DFT results

crystal & system & functional & theoretical smallest direct gap [eV] \\
\hline
4H-Ge & -2% biaxial strain in the (0001) plane & HSE06 & 0.742 \\